Computed values

Compound & Space group & Case & Theory & Result \\
\hline
orthorhombic NaLiPdTe2 & Cmc21, No. 36 & - & r²SCAN & net moment 0.00 μB per atom \\
orthorhombic BaAuInSb & Cmcm, No. 63 & - & GGA-PBEsol & logarithmic mean energy of the phonons that couple 6.3 meV; London penetration depth without defects 74 nm; coherence length without defects 214 nm; spread of the superconducting gap over the Fermi surface 83 %; product of λ and the phonons' mean square energy 57 meV² \\
triclinic Sr2ZrSi3O10 & P-1, No. 2 & - & r2SCAN, of the electrons alone, at long wavelengths & refractive index 1.815; birefringence 0.052 \\
monoclinic Ni2TaTe2 & C2/m, No. 12 & - & r2SCAN+rVV10 & highest plasma frequency of any direction 3.67 eV; mean plasma frequency within the layers 3.06 eV \\
orthorhombic Na4SnSb3 & Amm2, No. 38 & - & r2SCAN+rVV10, for the best-conducting or the mean polarisation & energy of the lowest plasmon for the best-conducting or the mean polarisation 1.38 eV \\
tetragonal Li2FeGaTe4 & P-4m2, No. 115 & - & r2SCAN+rVV10 & density-of-states mass of the electrons 4.69 mₑ; electron mass in the lightest direction 2.82 mₑ; electrons' distance to the next band at their edge 0.20 eV; density-of-states mass of the holes 5.03 mₑ; hole mass in the lightest direction 1.32 mₑ; hole mass in the heaviest direction 12.28 mₑ \\
NaPbP & P63mc & - & HSE & theoretical band gap 0.68 eV \\
orthorhombic Hg3GeF6 & Cmmm, No. 65 & - & rev-vdW-DF2 & volume 19.6 Å³ per atom \\
trigonal Mg2SnCl6 & P-31m, No. 162 & - & the Bethe-Salpeter equation (on r2SCAN's bands) & binding energy of the lowest singlet exciton by the Bethe-Salpeter equation 0.805 eV; height of the first bright exciton above the lowest singlet 0.000 meV; total oscillator strength of the first bright exciton 0.48 per nm³; best-polarised oscillator strength of the first bright exciton 1.4 per nm³; height of the lowest singlet exciton above the lowest triplet 1104.2 meV \\
NiGeSe & P21/c & - & r²SCAN & net moment 0.00 μB per atom \\
rhombohedral HoBiCd2O6 & R3, No. 146 & gap: HSE06, wavelength: 589, thickness: 500 & PBE with independent particles and HSE06's gap, where absorption reaches 1 per μm & photon energy at which absorption reaches 1 per μm 3.19 eV \\
triclinic CaSnP2Se6 & P-1, No. 2 & - & r2SCAN, of the electrons alone, at long wavelengths & refractive index 2.833; birefringence 0.118 \\